Calculated properties

As1 O7 V1 Zn2 [Cm]; PET-OMat-S (machine-learned potential); volume 12.6 Å³/atom
Ba1 Pd5 [P6/mmm]; MACE-MPA-0 (machine-learned potential); volume 20.2 Å³/atom
Li2CuCoO3 [P42/mnm]; PBE+U; largest spin moment on one atom 2.070 μB
Ni1 Si4 Ti3 [Pm], biaxial ε_∥ = +2.25%, (001) plane; DFT (r2SCAN); density of states within about 0.2 eV of the Fermi level 0.448 states/eV per atom
Bi1 Ca4 Li2 Pb1 [R-3m]; PET-OMAD-S (machine-learned potential); volume 27.8 Å³/atom
14H-SiC, biaxial ε_∥ = -2.4%, (0001) plane; DFT (PBEsol); strain normal to the (0001) plane 0.565 %
Cu1 Ru1 [P4/mmm]; DFT (PBE) (remark: without LO-TO splitting); highest zone-center phonon frequency 242 cm-1
ordered GaSe₀.₅S₀.₅, atomically thin sheet, +2% equibiaxial in-plane strain; PET-OMat-S (machine-learned potential); lowest optical phonon at the zone centre (negative if imaginary) 61.17 cm⁻¹
Cu1 Na1 Nb2 O6 [R3]; DFT (PBEsol) (remark: doubtful); hole mass (harmonic mean over directions) 3.513 m_e
Co5 Ge6 Hf1 Ni1 [Cmm2], at a pressure of 10 GPa; DFT (r2SCAN); longest distance from Hf to its first shell of neighbours 3.129 Å
ZnTe [F-43m], -1.2% biaxial strain in the (001) plane; BLYP+D3; calculated band gap 1.07 eV; vs observed: unstrained ZnTe (F-43m): band gap = 2.26 eV (bulk)
Si2GeN4 [P21/m], -1% uniaxial strain along [010]; DFT (PBE); hole mass (harmonic mean over directions) 1.146 m_e
Hf1 Nb1 O4 [I-4m2]; DFT (PBE); density of states within about 0.2 eV of the Fermi level 0.702 states/eV per atom
Al1 N3 Sc2 [I4/mmm], +3% axial strain along [110] at fixed cross-section; DFT (PBE); energy relative to the unstrained cell 9.414 meV/atom; uniaxial stress, positive in tension 9.186 GPa
In6 Mn1 O9 Si2 [Fm-3m]; PBE+U; largest spin moment on one atom 3.790 μB
Al1 Ga1 N1 P1 [Cm], biaxial ε_∥ = -3%, (010) plane; DFT (PBEsol); longest distance from Ga to its first shell of neighbours 2.243 Å; strain normal to the (010) plane 2.198 %
ordered Cd₀.₈Hg₀.₂Se [Imm2], same cell size and shape as Cd₄HgS₅; DFT-LDA; calculated band gap 0.50 eV
Hf1 O8 Si1 Zr2 [Pmm2]; DFT (PBE) (remark: doubtful: it includes the strain energy of another functional's geometry); formation energy -2.95 eV/atom
Cl1 Nb1 P1 [P-6m2], at a pressure of 3 GPa; DFT (r2SCAN); calculated band gap 0.00 eV
V4P2O [P-6m2], at 10 GPa; DFT (PBEsol); lattice constant a 3.429 Å; lattice constant c 8.296 Å; density 5.539 g/cm³; mean distance to the nearest neighbour 2.054 Å; shortest distance from P to its first shell of neighbours 2.204 Å; longest distance from P to its first shell of neighbours 2.842 Å
akimotoite (MgSiO3) [R-3], -2% uniaxial strain along [0001]; DFT (PBEsol); mean transverse strain 0.289 %
C6 Nb1 Ta5 [Pmmm], biaxial ε_∥ = -1.5%, (001) plane; DFT (PBEsol) (remark: doubtful); density of states within about 0.4 eV of the Fermi level 0.306 states/eV per atom
In1 N6 Sc5 [C2/m], biaxial ε_∥ = +3%, (001) plane; PET-MAD-S 1.6+D3(BJ) (machine-learned potential); volume 11.9 Å³/atom
SnGe2Te3 [P-3m1], -1% biaxial strain in the (0001) plane; DFT (PBEsol); lattice constant a 4.209 Å; lattice constant c 10.54 Å; density 6.640 g/cm³; mean distance to the nearest neighbour 2.973 Å; shortest distance from Sn to its first shell of neighbours 3.106 Å; longest distance from Sn to its first shell of neighbours 3.106 Å